r²SCAN gives HfTaMn2 in P4/mmm an electronic DOS in a window of about ±0.4 eV centered on the Fermi energy of 0.755 states/eV per atom, a spin polarization around the Fermi energy of -49.29 % and a largest local spin magnetic moment μ_spin of 0.524 μB. HSE06 gives a (110)-oriented Zr4NiZn3 surface in P4/mmm (9.2 Å thin film) a vacuum work function of 4.1 eV. PBEsol+D3(BJ) predicts that a Cd atom occupying a Bi lattice site (CdBi) in Cs3Bi2Cl9 in P321 (1-in-4 replacement) (remark: doubtful: the moment doesn't fit the electron count, so bands are partly filled on this k-mesh) has a M_tot per cell of 0.556 μB and a largest local spin magnetic moment μ_spin of 0.046 μB. PBEsol+DMFT gives a neutral vacancy on the Al sublattice (VAl) (site 6 of 8) in IrRh2Al8 in P1 (33 atoms per supercell) a largest lasting magnetic moment of any d shell in the paramagnetic regime of 0.041 μB and a largest unscreened (instantaneous) d-shell local moment of 1.119 μB. HLE16 gives a vanadium atom occupying a Cd lattice site in CdCN2 in R-3m (6.25% V-doped) a M_tot per cell of 2.999 μB and a largest local spin magnetic moment μ_spin of 2.908 μB. PBEsol gives TiTaNb2N4 in P4mm an enthalpy of formation of -1.3 eV atom⁻¹. r2SCAN+SOC gives Sr4Mg3Al in P4/mmm an electronic DOS in a window of about ±0.4 eV centered on the Fermi energy of 0.738 states/eV per atom. r²SCAN predicts that a (100)-oriented ThAsS surface in P4/nmm (4.0 Å thin film) has a mean nearest-neighbour (NN) spacing of 2.833 Å, a slab thickness between the outermost nuclei of 2.877 Å and a min. internuclear distance of 2.773 Å. LDA gives Pd9ZnBi2 in P4/mmm an electronic DOS in a window of about ±0.4 eV centered on the Fermi energy of 0.504 states/eV per atom. PBEsol predicts that Cr3Rh4 in C2/m has an a of 8.324 Å, a length of lattice vector b of 3.655 Å, a c-axis lattice parameter of 5.870 Å and a cell angle beta (conventional cell) of 97.71 °. PBEsol predicts that a Ca atom occupying a Sr lattice site (CaSr) in Sr2Cu4GeAs3 in C222 (1-in-6 replacement) (remark: doubtful: it relaxed to a cell whose proportions differ from the given one's by over 8%) has an electronic DOS in a window of about ±0.4 eV centered on the Fermi energy of 0.305 states/eV per atom. r²SCAN gives a Zr atom occupying a Ti lattice site (ZrTi) (5-fold site) in HfTi2GeO8 in Cm (1-in-6 replacement) an energy of substitution of -0.9 eV. rev-vdW-DF2 gives a Li atom occupying a Si lattice site (LiSi) in NbPdSi in Pnma (25% Li-doped) an electronic DOS in a window of about ±0.4 eV centered on the Fermi energy of 0.564 states/eV per atom. LDA gives a neutral Cu vacancy (site 3 of 3) in NiCu3Al6 in P3m1 (30-atom cell) an electronic DOS in a window of about ±0.4 eV centered on the Fermi energy of 0.249 states/eV per atom. HSE06 predicts that a neutral S vacancy (3-fold site) in Bi2OS2 in Cmc21 (30-atom cell, from the pure elements) (remark: doubtful: it includes the strain energy of another functional's geometry) has a formation energy of 1.8 eV. HSE06 gives an Ir atom occupying a Pb lattice site (IrPb) (site 1 of 2) in Pb3O4 in Pbam (1-in-12 replacement) a calculated largest spacing between adjacent energy levels near the Fermi level of 0.913 eV, a calculated gap between the highest occupied and lowest unoccupied levels of 0.913 eV, a M_tot per cell of 1 μB and a largest local spin magnetic moment μ_spin of 0.586 μB. As measured, undoped Pb3O4 (red lead, P42/mbc) has a band gap of 2.14 eV.